Relaxed structures from a DFT study of interstitial Ge at the 30° Shockley partial in Si (Fd-3m)

They can include metastable forms and reference structures, such as a clean host or a free molecule. Learned potentials proposed many of the starting structures, and made any amorphous part.

The defect in the perfect supercell (GeSi576, charge -1), relaxed in r2SCAN:
577
Lattice="20.0042 -18.8602 0 20.0042 18.8602 0 0 0 15.3993" pbc="T T T"
Si 20.007 -16.503 0.003
Si 22.229 -15.718 0.003
Si 15.56 -13.359 0.003
Si 22.228 -13.361 0.003
Si 17.782 -12.575 0.003
Si 24.45 -12.576 0.003
Si 11.115 -10.215 0.003
Si 17.781 -10.218 0.003
Si 24.448 -10.219 0.003
Si 13.337 -9.431 0.003
Si 20.003 -9.432 0.003
Si 26.671 -9.434 0.004
Si 13.336 -7.074 0.002
Si 19.996 -7.075 0.004
Si 26.662 -7.076 0.007
Si 8.894 -6.287 0.002
Si 15.558 -6.289 0.002
Si 22.215 -6.288 0.007
Si 28.883 -6.293 0.023
Si 8.894 -3.93 0.002
Si 15.559 -3.932 0.002
Si 22.218 -3.93 0.007
Si 28.902 -3.934 0.025
Si 35.579 -3.933 0.012
Si 4.452 -3.144 0.004
Si 11.116 -3.145 0.002
Si 17.781 -3.146 0.003
Si 24.438 -3.144 0.011
Si 31.12 -3.129 0.024
Si 4.449 -0.787 0.003
Si 11.116 -0.789 0.002
Si 17.783 -0.79 0.002
Si 24.448 -0.785 0.004
Si 31.117 -0.775 0.009
Si 37.79 -0.787 0.004
Si 0.004 -0.001 0.004
Si 6.671 -0.002 0.003
Si 13.339 -0.006 0.003
Si 20.005 -0.002 0.003
Si 26.668 0.011 0.012
Si 33.343 0.003 0.005
Si 6.671 2.355 0.003
Si 13.34 2.35 0.004
Si 20.006 2.356 0.003
Si 26.67 2.367 0.008
Si 33.342 2.36 0.004
Si 8.893 3.14 0.003
Si 15.563 3.136 0.004
Si 22.228 3.143 0.003
Si 35.565 3.144 0.003
Si 28.892 3.155 0.008
Si 8.893 5.497 0.003
Si 15.565 5.492 0.005
Si 22.229 5.5 0.003
Si 28.894 5.51 0.005
Si 11.119 6.275 0.007
Si 17.785 6.283 0.004
Si 24.451 6.288 0.004
Si 31.119 6.289 0.003
Si 11.123 8.63 0.011
Si 17.787 8.641 0.005
Si 24.452 8.645 0.003
Si 13.343 9.425 0.007
Si 20.009 9.428 0.004
Si 26.674 9.432 0.002
Si 13.349 11.779 0.009
Si 20.015 11.786 0.006
Si 26.676 11.789 0.002
Si 15.566 12.569 0.008
Si 22.236 12.573 0.005
Si 22.235 14.93 0.005
Si 17.795 15.716 0.008
Si 18.895 -15.718 1.928
Si 18.894 -13.36 1.928
Si 25.563 -13.361 1.927
Si 14.448 -12.574 1.928
Si 21.116 -12.575 1.928
Si 14.447 -10.217 1.928
Si 21.114 -10.218 1.927
Si 27.786 -10.219 1.928
Si 10.003 -9.429 1.928
Si 16.669 -9.432 1.928
Si 23.337 -9.432 1.927
Si 10.003 -7.073 1.927
Si 16.665 -7.075 1.928
Si 23.331 -7.074 1.929
Si 30.012 -7.076 1.932
Si 12.225 -6.288 1.927
Si 18.886 -6.289 1.928
Si 25.552 -6.288 1.93
Si 32.235 -6.291 1.921
Si 5.563 -3.929 1.928
Si 12.225 -3.931 1.927
Si 18.889 -3.932 1.929
Si 25.56 -3.93 1.93
Si 32.234 -3.933 1.932
Si 7.784 -3.144 1.928
Si 14.448 -3.147 1.927
Si 21.11 -3.144 1.931
Si 27.784 -3.144 1.941
Si 34.457 -3.145 1.93
Si 1.116 -0.786 1.928
Si 7.782 -0.787 1.928
Si 14.45 -0.791 1.927
Si 21.115 -0.787 1.928
Si 27.784 -0.785 1.93
Si 34.455 -0.786 1.929
Si 3.338 0 1.928
Si 10.005 -0.003 1.927
Si 16.672 -0.006 1.927
Si 23.337 0 1.929
Si 30.004 0.009 1.931
Si 36.677 -0.001 1.928
Si 16.674 2.35 1.927
Si 3.337 2.357 1.928
Si 10.005 2.354 1.928
Si 23.338 2.358 1.928
Si 30.005 2.365 1.93
Si 36.676 2.357 1.928
Si 5.559 3.142 1.928
Si 12.229 3.135 1.929
Si 18.895 3.14 1.927
Si 25.559 3.148 1.932
Si 32.229 3.145 1.929
Si 12.231 5.49 1.93
Si 18.897 5.498 1.928
Si 25.561 5.505 1.93
Si 32.23 5.502 1.928
Si 7.782 6.284 1.928
Si 14.453 6.278 1.929
Si 21.119 6.285 1.928
Si 27.782 6.294 1.929
Si 14.454 8.636 1.928
Si 21.121 8.643 1.928
Si 27.784 8.649 1.928
Si 10.005 9.426 1.929
Si 16.675 9.427 1.928
Si 23.342 9.431 1.928
Si 16.681 11.785 1.929
Si 23.347 11.788 1.928
Si 18.903 12.572 1.93
Si 25.567 12.575 1.928
Si 18.905 14.929 1.931
Si 21.125 15.716 1.93
Si 22.217 -6.288 3.85
Si 28.894 -6.285 3.846
Si 31.116 -3.143 3.846
Si 15.566 5.49 3.85
Si 13.339 9.426 3.85
Si 13.34 11.785 3.843
Si 20.007 -16.504 3.852
Si 22.229 -15.718 3.852
Si 15.559 -13.36 3.853
Si 22.229 -13.361 3.852
Si 17.782 -12.575 3.852
Si 24.451 -12.575 3.852
Si 11.114 -10.216 3.853
Si 17.781 -10.218 3.852
Si 24.45 -10.218 3.852
Si 13.336 -9.431 3.852
Si 20.003 -9.432 3.852
Si 26.672 -9.431 3.851
Si 13.334 -7.074 3.852
Si 19.997 -7.075 3.851
Si 26.67 -7.073 3.85
Si 8.894 -6.287 3.853
Si 15.555 -6.289 3.852
Si 8.894 -3.93 3.853
Si 15.557 -3.932 3.852
Si 22.226 -3.93 3.853
Si 28.893 -3.928 3.867
Si 35.572 -3.93 3.853
Si 4.454 -3.143 3.853
Si 11.116 -3.145 3.853
Si 17.777 -3.147 3.852
Si 24.45 -3.144 3.855
Si 4.45 -0.786 3.853
Si 11.116 -0.789 3.852
Si 17.782 -0.79 3.852
Si 24.449 -0.786 3.852
Si 31.117 -0.784 3.851
Si 37.79 -0.787 3.853
Si 0.004 -0.001 3.853
Si 6.672 -0.001 3.852
Si 13.34 -0.007 3.852
Si 20.003 -0.001 3.852
Si 26.672 -0.001 3.856
Si 33.341 0 3.852
Si 13.341 2.348 3.851
Si 6.671 2.356 3.852
Si 20.005 2.356 3.852
Si 26.672 2.358 3.854
Si 33.341 2.358 3.853
Si 8.894 3.14 3.852
Si 15.563 3.134 3.851
Si 22.227 3.144 3.853
Si 35.564 3.143 3.853
Si 28.892 3.153 3.851
Si 8.894 5.497 3.852
Si 22.229 5.501 3.853
Si 28.893 5.508 3.852
Si 11.118 6.279 3.851
Si 17.786 6.283 3.852
Si 24.449 6.291 3.853
Si 31.118 6.288 3.853
Si 11.118 8.636 3.852
Si 17.787 8.641 3.852
Si 24.452 8.647 3.853
Si 20.01 9.428 3.852
Si 26.674 9.434 3.853
Si 20.017 11.786 3.85
Si 26.676 11.79 3.853
Si 15.564 12.572 3.85
Si 22.237 12.573 3.852
Si 22.237 14.93 3.853
Si 17.79 15.716 3.852
Si 18.895 -15.718 5.777
Si 18.893 -13.361 5.777
Si 25.562 -13.362 5.777
Si 14.448 -12.573 5.777
Si 21.116 -12.575 5.777
Si 14.447 -10.216 5.777
Si 21.115 -10.218 5.776
Si 27.785 -10.22 5.775
Si 10.003 -9.429 5.778
Si 16.669 -9.432 5.777
Si 23.337 -9.432 5.776
Si 10.004 -7.072 5.778
Si 16.666 -7.075 5.776
Si 23.327 -7.074 5.771
Si 30.005 -7.082 5.758
Si 12.225 -6.288 5.778
Si 18.887 -6.289 5.775
Si 25.546 -6.285 5.767
Si 32.224 -6.284 5.754
Si 5.561 -3.929 5.778
Si 12.226 -3.931 5.778
Si 18.888 -3.932 5.775
Si 25.566 -3.928 5.778
Si 32.237 -3.925 5.759
Si 27.795 -3.152 5.805
Si 7.783 -3.144 5.778
Si 14.448 -3.146 5.778
Si 21.109 -3.144 5.773
Si 34.459 -3.143 5.775
Si 1.116 -0.786 5.777
Si 7.782 -0.788 5.777
Si 14.45 -0.79 5.778
Si 21.115 -0.787 5.776
Si 27.784 -0.792 5.779
Si 34.456 -0.785 5.776
Si 3.338 0 5.777
Si 10.005 -0.003 5.777
Si 16.672 -0.005 5.777
Si 23.337 0.001 5.776
Si 30 0.013 5.769
Si 36.678 0 5.777
Si 3.337 2.357 5.777
Si 10.005 2.354 5.777
Si 16.674 2.351 5.777
Si 23.338 2.358 5.777
Si 30.004 2.368 5.773
Si 36.677 2.358 5.777
Si 5.559 3.141 5.777
Si 12.229 3.133 5.775
Si 18.895 3.141 5.777
Si 25.559 3.15 5.774
Si 32.229 3.145 5.777
Si 12.231 5.488 5.772
Si 18.897 5.498 5.777
Si 25.561 5.506 5.776
Si 32.23 5.502 5.777
Si 7.781 6.283 5.776
Si 14.454 6.273 5.771
Si 21.118 6.285 5.778
Si 27.782 6.293 5.776
Si 14.456 8.629 5.767
Si 21.12 8.643 5.777
Si 27.784 8.649 5.777
Si 10.004 9.422 5.774
Si 16.676 9.426 5.776
Si 23.341 9.431 5.778
Si 16.687 11.785 5.768
Si 23.345 11.788 5.778
Si 18.908 12.572 5.772
Si 25.566 12.574 5.778
Si 18.907 14.93 5.774
Si 21.126 15.717 5.776
Si 13.378 11.757 7.629
Si 20.007 -16.504 7.702
Si 22.229 -15.719 7.702
Si 15.561 -13.358 7.702
Si 22.227 -13.362 7.701
Si 17.783 -12.574 7.702
Si 24.449 -12.579 7.701
Si 11.115 -10.215 7.702
Si 17.782 -10.217 7.701
Si 24.448 -10.222 7.7
Si 13.337 -9.43 7.702
Si 20.003 -9.432 7.701
Si 26.669 -9.437 7.699
Si 13.336 -7.073 7.702
Si 19.997 -7.075 7.699
Si 26.651 -7.081 7.685
Si 8.893 -6.287 7.703
Si 15.558 -6.289 7.702
Si 22.215 -6.288 7.696
Si 28.867 -6.303 7.66
Si 8.894 -3.93 7.703
Si 15.56 -3.932 7.702
Si 22.217 -3.93 7.696
Si 28.916 -3.944 7.742
Si 35.584 -3.932 7.69
Si 4.45 -3.144 7.703
Si 11.115 -3.145 7.703
Si 17.781 -3.146 7.702
Si 24.435 -3.143 7.691
Si 31.124 -3.113 7.662
Si 4.448 -0.787 7.702
Si 11.116 -0.788 7.702
Si 17.783 -0.789 7.702
Si 24.448 -0.784 7.699
Si 31.118 -0.763 7.687
Si 37.79 -0.786 7.702
Si 0.004 -0.001 7.702
Si 6.671 -0.002 7.702
Si 13.338 -0.004 7.702
Si 20.005 -0.001 7.702
Si 26.667 0.013 7.692
Si 33.345 0.005 7.7
Si 6.67 2.354 7.702
Si 13.339 2.353 7.702
Si 20.006 2.356 7.702
Si 26.669 2.368 7.698
Si 33.344 2.362 7.702
Si 8.893 3.139 7.702
Si 15.562 3.136 7.7
Si 22.228 3.143 7.702
Si 35.567 3.146 7.702
Si 28.892 3.154 7.697
Si 8.893 5.496 7.701
Si 15.564 5.492 7.699
Si 22.229 5.5 7.703
Si 28.894 5.509 7.7
Si 11.12 6.271 7.697
Si 17.785 6.283 7.702
Si 24.451 6.288 7.703
Si 31.119 6.289 7.702
Si 11.123 8.624 7.688
Si 17.787 8.641 7.701
Si 24.452 8.645 7.703
Si 13.347 9.404 7.691
Si 20.009 9.428 7.702
Si 26.674 9.432 7.703
Si 20.014 11.786 7.699
Si 26.675 11.788 7.703
Si 15.586 12.572 7.692
Si 22.234 12.573 7.702
Si 22.232 14.93 7.703
Si 17.798 15.715 7.698
Si 29.96 -7.15 9.547
Si 32.288 -3.86 9.547
Si 18.899 -15.713 9.627
Si 18.896 -13.357 9.627
Si 25.556 -13.37 9.626
Si 14.449 -12.572 9.627
Si 21.117 -12.574 9.626
Si 14.448 -10.215 9.627
Si 21.115 -10.217 9.626
Si 27.769 -10.235 9.625
Si 10.003 -9.43 9.627
Si 16.671 -9.431 9.627
Si 23.337 -9.432 9.624
Si 10.004 -7.073 9.627
Si 16.669 -7.074 9.627
Si 23.324 -7.074 9.619
Si 32.334 -6.361 9.6
Si 12.226 -6.288 9.627
Si 18.891 -6.288 9.626
Si 25.539 -6.283 9.605
Si 5.56 -3.929 9.628
Si 12.226 -3.931 9.627
Si 18.892 -3.931 9.627
Si 25.535 -3.924 9.618
Si 7.782 -3.144 9.627
Si 14.449 -3.146 9.627
Si 21.114 -3.144 9.626
Si 27.741 -3.113 9.611
Si 34.526 -3.121 9.631
Si 1.113 -0.788 9.627
Si 7.782 -0.787 9.627
Si 14.45 -0.789 9.627
Si 21.116 -0.787 9.627
Si 27.77 -0.763 9.619
Si 34.464 -0.766 9.626
Si 3.335 -0.003 9.627
Si 10.004 -0.002 9.627
Si 16.672 -0.003 9.627
Si 23.338 0 9.626
Si 29.995 0.019 9.607
Si 36.685 0.009 9.628
Si 3.333 2.353 9.627
Si 10.004 2.355 9.627
Si 16.673 2.354 9.627
Si 23.339 2.357 9.627
Si 30.003 2.372 9.621
Si 36.682 2.365 9.627
Si 5.556 3.136 9.627
Si 12.228 3.138 9.627
Si 18.895 3.141 9.627
Si 25.561 3.146 9.627
Si 32.23 3.147 9.625
Si 12.229 5.495 9.627
Si 18.896 5.498 9.627
Si 25.562 5.503 9.628
Si 32.23 5.504 9.627
Si 7.774 6.272 9.628
Si 14.454 6.275 9.623
Si 21.118 6.285 9.627
Si 27.784 6.289 9.627
Si 14.457 8.63 9.622
Si 21.119 8.643 9.627
Si 27.785 8.646 9.628
Si 10.005 9.353 9.628
Si 16.677 9.425 9.626
Si 23.341 9.43 9.628
Si 16.686 11.783 9.623
Si 23.343 11.787 9.628
Si 18.905 12.571 9.624
Si 25.564 12.574 9.628
Si 18.899 14.928 9.628
Si 21.12 15.715 9.628
Si 30.577 -5.12 10.613
Si 24.439 -10.23 11.55
Si 26.587 -7.102 11.546
Si 31.116 -0.694 11.549
Si 13.398 11.744 11.537
Si 20.005 -16.505 11.552
Si 22.227 -15.722 11.552
Si 15.564 -13.353 11.552
Si 22.223 -13.366 11.552
Si 17.786 -12.571 11.552
Si 24.444 -12.585 11.551
Si 11.115 -10.216 11.552
Si 17.784 -10.215 11.552
Si 26.66 -9.455 11.552
Si 13.338 -9.431 11.552
Si 20.006 -9.43 11.551
Si 13.337 -7.074 11.552
Si 20.002 -7.073 11.551
Si 28.819 -6.359 11.624
Si 8.893 -6.287 11.552
Si 15.559 -6.289 11.552
Si 22.223 -6.287 11.55
Si 8.893 -3.93 11.552
Si 15.56 -3.932 11.552
Si 22.223 -3.929 11.553
Si 28.797 -3.86 11.56
Si 35.582 -3.936 11.57
Si 4.449 -3.144 11.552
Si 11.115 -3.145 11.552
Si 17.781 -3.146 11.552
Si 24.443 -3.141 11.553
Si 31.161 -3.047 11.623
Si 4.448 -0.787 11.552
Si 11.116 -0.788 11.552
Si 17.783 -0.789 11.552
Si 24.448 -0.784 11.552
Si 37.789 -0.787 11.554
Si 0.003 -0.002 11.553
Si 6.67 -0.003 11.552
Si 13.338 -0.004 11.552
Si 20.005 -0.001 11.552
Si 26.668 0.007 11.554
Si 33.36 0.02 11.553
Si 6.67 2.354 11.552
Si 13.339 2.353 11.552
Si 20.006 2.356 11.552
Si 26.671 2.363 11.555
Si 33.349 2.372 11.551
Si 8.893 3.139 11.552
Si 15.562 3.139 11.552
Si 22.228 3.143 11.552
Si 28.894 3.148 11.551
Si 35.572 3.153 11.552
Si 8.893 5.496 11.553
Si 15.563 5.496 11.552
Si 22.229 5.5 11.552
Si 28.895 5.505 11.552
Si 11.119 6.275 11.557
Si 17.785 6.284 11.552
Si 24.451 6.288 11.553
Si 31.119 6.287 11.552
Si 11.126 8.629 11.568
Si 17.786 8.641 11.553
Si 24.452 8.645 11.553
Si 13.355 9.399 11.555
Si 20.008 9.428 11.552
Si 26.674 9.431 11.552
Si 20.01 11.786 11.553
Si 26.675 11.788 11.552
Si 15.594 12.566 11.556
Si 22.232 12.573 11.553
Si 22.231 14.93 11.553
Si 17.794 15.715 11.558
Ge 32.215 -6.277 13.443
Si 18.897 -15.715 13.478
Si 18.895 -13.358 13.477
Si 25.558 -13.366 13.477
Si 14.449 -12.572 13.477
Si 21.117 -12.575 13.477
Si 14.448 -10.216 13.477
Si 21.115 -10.217 13.477
Si 27.778 -10.228 13.479
Si 10.003 -9.43 13.477
Si 16.671 -9.431 13.477
Si 23.337 -9.432 13.477
Si 10.004 -7.073 13.477
Si 16.669 -7.074 13.476
Si 23.322 -7.074 13.482
Si 29.968 -7.115 13.514
Si 12.226 -6.288 13.476
Si 18.891 -6.289 13.476
Si 25.539 -6.287 13.491
Si 5.56 -3.929 13.477
Si 12.226 -3.931 13.477
Si 18.891 -3.932 13.477
Si 25.54 -3.93 13.485
Si 32.256 -3.878 13.514
Si 7.782 -3.144 13.477
Si 14.449 -3.146 13.476
Si 21.112 -3.144 13.478
Si 27.75 -3.119 13.54
Si 34.479 -3.131 13.493
Si 1.115 -0.787 13.478
Si 7.782 -0.787 13.477
Si 14.45 -0.789 13.476
Si 21.116 -0.787 13.477
Si 27.777 -0.765 13.486
Si 34.461 -0.776 13.48
Si 3.336 -0.002 13.477
Si 10.004 -0.003 13.477
Si 16.672 -0.004 13.476
Si 23.338 0 13.478
Si 29.998 0.022 13.492
Si 36.682 0.006 13.478
Si 3.335 2.355 13.477
Si 10.004 2.354 13.477
Si 16.673 2.353 13.477
Si 23.339 2.358 13.477
Si 30.002 2.374 13.483
Si 36.679 2.363 13.478
Si 5.557 3.138 13.477
Si 12.229 3.135 13.479
Si 18.895 3.141 13.477
Si 25.56 3.147 13.479
Si 32.23 3.146 13.478
Si 12.23 5.49 13.481
Si 18.896 5.498 13.477
Si 25.562 5.504 13.478
Si 32.23 5.503 13.478
Si 7.776 6.277 13.477
Si 14.454 6.275 13.481
Si 21.118 6.285 13.477
Si 27.784 6.29 13.477
Si 14.456 8.63 13.486
Si 21.119 8.643 13.477
Si 27.785 8.646 13.477
Si 9.999 9.4 13.491
Si 16.677 9.425 13.48
Si 23.341 9.43 13.477
Si 16.687 11.784 13.487
Si 23.343 11.787 13.478
Si 18.906 12.571 13.482
Si 25.564 12.574 13.477
Si 18.905 14.929 13.482
Si 21.124 15.716 13.48
